Calculated properties

[r2SCAN] tetragonal Pt₂Ni₂GeSi (space group No. 99): DOS within ~0.4 eV of EF = 0.190 states/eV per atom